LDA run on beta-MoGe2, biaxial ε∥ = -1%, (001) plane finished: electronic density of states near the Fermi level (within about 0.2 eV) = 0.266 states/eV per atom, avg. Fermi velocity vF = 4.126 10⁵ m/s